DFT results

HSE06 on r2SCAN geometries run on low-density a-InGaZnO4 model with ρ = 4.75 g·cm⁻³, Ga atom (bonded to 5 O; 3.35 Å from the defect) at an O vacancy holding one H (charge +1; as H on metal; the missing O was bonded to 1 In, 1 Ga and 2 Zn; nearest metals Zn at 1.7 Å, Zn at 1.9 Å, Ga at 2.2 Å, In at 2.5 Å and Zn at 3.1 Å) (remark: such values missed their lab check; a learned potential made the glass) finished: ⁷¹Ga quadrupole coupling constant (C_Q) = 18.6 MHz